Calculated properties

Within r2SCAN, the (201)[010] symmetric tilt grain boundary in C11b WSi2 (remark: a lower structure may exist) is found to have a shortest Si-Si distance of 2.38 Å, a shortest Si-W distance of 2.51 Å and a shortest W-W distance of 2.52 Å.
the Σ29 (520)[001] symmetric tilt grain boundary in diamond-cubic Si was studied in r2SCAN, where its shortest Si-Si distance equals 2.29 Å.
CoSi2 [Fm-3m] (fluorite-type structure, under a constant hydrostatic pressure of 8 GPa, in shear on (001) along [110], other stresses relaxed, stress and strain counted from the hydrostatic state) was studied in r2SCAN (remark: past the first instability in r2SCAN), where its shortest Si-Si distance (among the unstrained crystal's neighbours, at the highest stress) equals 2.37 Å, its longest Si-Si distance (among the unstrained crystal's neighbours, at the highest stress) equals 3.04 Å, its shortest Co-Si distance (among the unstrained crystal's neighbours, at the highest stress) equals 2.16 Å and its longest Co-Si distance (among the unstrained crystal's neighbours, at the highest stress) equals 2.61 Å.